ωB97X-D3(BJ) predicts that the product complex of the gas-phase ligand exchange MoO2(CH3)Br + Al(CH3)3 → MoO2(CH3)2 + Al(CH3)2Br (singlet) has a distance between the Mo and Br atoms whose bond is broken in the reaction of 2.80 angstrom, a MBO of the Mo–Br bond that breaks in the reaction of 0.55, a distance between the Al and C atoms whose bond is broken in the reaction of 4.09 angstrom, a MBO of the Al–C bond that breaks in the reaction of 0.00, a Mo–C separation for the bond created by the reaction of 2.10 angstrom and a Mo-C Mayer bond order (bond formed by the reaction) of 1.14.